DFT results

compound, system, method, distance of the one-shot GW band gap from 0.8 eV [eV]
α-GeTe, start: r²SCAN, derived from G0W0@r2SCAN, 0.00